Computed values

Within r²SCAN-D4/SMD//B3LYP-D4 with no outer waters, the aqueous equilibrium [Cu(H2O)6]²⁺ + C3H6NO3⁻ ⇌ [Cu(C3H6NO3)(H2O)4]⁺ + 2 H2O (ligand, in any protonation state: L-serinate) (remark: the same calculation in ωB97M-V/SMD missed its lab check; the method's mean absolute error on like measurements is 8.8 log units) is found to have a log K for binding at 25 °C of 19.9. the aqueous equilibrium [Cu(H2O)4]⁺ + C4H13N3 ⇌ [Cu(C4H13N3)(H2O)]⁺ + 3 H2O (ligand, in any protonation state: diethylenetriamine) was studied in DLPNO-CCSD(T)/CBS//B3LYP-D4 plus ωB97M-V/SMD solvation with no outer waters (remark: the same calculation in ωB97M-V/SMD missed its lab check; the method's mean absolute error on like measurements is 9.5 log units), where its log K for binding at 25 °C equals 18.8. the ligand exchange [Co(H2O)6]²⁺ + C3H2O4²⁻ ⇄ [Co(C3H2O4)(H2O)4]⁰ + 2 H2O in aqueous medium (ligand, in any protonation state: malonate) was studied in r²SCAN-D4/SMD//B3LYP-D4 with 12 explicit outer waters (remark: the same calculation in ωB97M-V/SMD missed its lab check; the method's mean absolute error on like measurements is 1.9 log units), where its log K for binding at 25 °C equals 6.3. [Ni(NH2OH)2(H2O)4]^2+ + NH2OH <=> [Ni(NH2OH)3(H2O)3]^2+ + H2O (aqueous) (ligand, in any protonation state: hydroxylamine) was studied in PBE0-D3(BJ)/SMD//B3LYP-D4 with no outer waters (remark: the same calculation in ωB97M-V/SMD missed its lab check; the method's mean absolute error on like measurements is 8.8 log units), where its log K for binding at 25 °C equals 3.0. Within LC-ωPBE-D3(BJ)/SMD//B3LYP-D4 with no outer waters, the aqueous equilibrium [Cd(H2O)7]²⁺ + C2H3O2⁻ ⇌ [Cd(C2H3O2)(H2O)6]⁺ + H2O (ligand, in any protonation state: acetate) (remark: the same calculation in ωB97M-V/SMD missed its lab check; the method's mean absolute error on like measurements is 8.8 log units) is found to have a log K for binding at 25 °C of 4.4. the ligand exchange [Ba(H2O)9]²⁺ + C2H6O7P2²⁻ ⇄ [Ba(C2H6O7P2)(H2O)6]⁰ + 3 H2O in aqueous medium (ligand, in any protonation state: 1-hydroxyethane-1,1-diphosphonate) was studied in LC-ωPBE-D3(BJ)/SMD//B3LYP-D4 with no outer waters (remark: the same calculation in ωB97M-V/SMD missed its lab check; the method's mean absolute error on like measurements is 8.8 log units), where its log K for binding at 25 °C equals 10.2. [Ru(C6H4O2)(H2O)4]^+ + C6H4O2^2- = [Ru(C6H4O2)2(H2O)2]^- + 2 H2O (aqueous) (ligand, in any protonation state: catecholate) was studied in LC-ωPBE-D3(BJ)/SMD//B3LYP-D4 with no outer waters (remark: the same calculation in ωB97M-V/SMD missed its lab check; the method's mean absolute error on like measurements is 8.8 log units), where its log K for binding at 25 °C equals 34.1. Within ωB97M-V/SMD//B3LYP-D4 with 12 explicit outer waters, the replacement of H2O in [VF3(H2O)3] by F⁻ to form [VF4(H2O)2]⁻ in aqueous solution (remark: this method missed its lab check; the method's mean absolute error on like measurements is 1.8 log units) is found to have a log K for binding at 25 °C of 2.0 and a standard Gibbs free energy change for the reaction at 25 °C of -11.3 kJ/mol. Within PBE0-D3(BJ)/SMD//B3LYP-D4 with 12 explicit outer waters, the reaction [Co(NH3)2(H2O)4]³⁺ + NH3 ⇌ [Co(NH3)3(H2O)3]³⁺ + H2O in aqueous solution (remark: the same calculation in ωB97M-V/SMD missed its lab check; the method's mean absolute error on like measurements is 2.2 log units; a species may have a lower form) is found to have a log K for binding at 25 °C of 7.5. [Cu(H2O)6]^2+ + C3H3NS <=> [Cu(C3H3NS)(H2O)5]^2+ + H2O (aqueous) (ligand, in any protonation state: thiazole) was studied in ωB97M-V/SMD//B3LYP-D4 with 12 explicit outer waters (remark: this method missed its lab check; the method's mean absolute error on like measurements is 1.8 log units), where its log K for binding at 25 °C equals 4.0 and its standard Gibbs free energy change for the reaction at 25 °C equals -22.6 kJ/mol. Within LC-ωPBE-D3(BJ)/SMD//B3LYP-D4 with no outer waters, the aqueous-phase conversion of [Ru(H2O)6]³⁺ to [Ru(C4H5NO4)(H2O)3]⁺ by uptake of C4H5NO4²⁻ and loss of 3 H2O (ligand, in any protonation state: iminodiacetate) (remark: the same calculation in ωB97M-V/SMD missed its lab check; the method's mean absolute error on like measurements is 8.8 log units) is found to have a log K for binding at 25 °C of 44.6. Within PBE0-D3(BJ)/SMD//B3LYP-D4 with no outer waters, the aqueous equilibrium [Ru(H2O)6]³⁺ + NO2⁻ ⇌ [Ru(NO2)(H2O)5]²⁺ + H2O (ligand, in any protonation state: nitrite) (remark: the same calculation in ωB97M-V/SMD missed its lab check; the method's mean absolute error on like measurements is 8.8 log units) is found to have a log K for binding at 25 °C of 18.1.